compound & case & functional & remark & result \\
\hline
Si0.5Ge0.5(100) 2×1 with a single Cl bonded to each dimer atom & etch step Cl2(g) → Cl (held as an anion, near the surface but with no covalent bond to it) + Cl (on the site's own Si and its neighbour Ge), with the surface's Si-Ge (the named bond) parted (the first reaction of Cl2 near the Si-Ge dimer bond of (*Ge)(*GeCl)(*Si)SiCl), surface unit cell of 1.22 nm² & transition-state theory on RPBE//r²SCAN+rVV10 & r2SCAN+rVV10 missed its lab check on barriers; another bond may react more easily; one random arrangement of the alloy & log10 of the pseudo-first-order rate constant in s⁻¹ per free site, from the gas at 1 Torr and 25 °C -17.1; log10 of the pseudo-first-order rate constant in s⁻¹ per free site, from the gas at 1 Torr and 250 °C -8.7; log10 of the pseudo-first-order rate constant in s⁻¹ per free site, from the gas at 1 Torr and 600 °C -4.1 \\
α-cristobalite SiO2(101) with 4.9 single silanols per nm² & etch step (*O)2TiF2 + HCl(g) → (*O)TiClF2 + *OH (HCl breaking the Ti-O back bond; once the site has reacted with 1 HF; Ti in place of the reacting Si atom; the site also has a dative bond to *OH), 1.63 nm² cell & transition-state theory on HSE06-D3(BJ)//r²SCAN+rVV10 & r2SCAN+rVV10 missed its lab check on barriers & common logarithm of the rate in s⁻¹ per empty site for crossing the barrier from the gas at 1 Torr and 25 °C -3.9; common logarithm of the rate in s⁻¹ per empty site for crossing the barrier from the gas at 1 Torr and 250 °C -1.3; common logarithm of the rate in s⁻¹ per empty site for crossing the barrier from the gas at 1 Torr and 600 °C 0.2; log10 of the rate constant in s⁻¹ for reaction from the adsorbed state at 25 °C 0.7; log10 of the rate constant in s⁻¹ for reaction from the adsorbed state at 250 °C 5.5; log10 of the rate constant in s⁻¹ for reaction from the adsorbed state at 600 °C 8.0 \\